{"formula": "GaN", "case": "H interstitial next to Ga-site Ge, lowest-energy configuration for each charge state", "xc": "HSE06", "remark": "the pair may not be bound; not checked against measurements", "transition level above the valence band top at a hydrostatic volume change of -1.5% (+2/0) [eV]": 2.222, "transition level above the valence band top at a hydrostatic volume change of +1.5% (+2/0) [eV]": 2.311, "transition level above the valence band top at -2% biaxial strain in the (001) plane (+2/0) [eV]": 2.107, "transition level above the valence band top at +2% biaxial strain in the (001) plane (+2/0) [eV]": 2.272, "transition level above the valence band top at -1% strain under uniaxial stress along [100] in the most favourable orientation (+2/0) [eV]": 2.201, "transition level above the valence band top at +1% strain under uniaxial stress along [100] in the most favourable orientation (+2/0) [eV]": 2.249}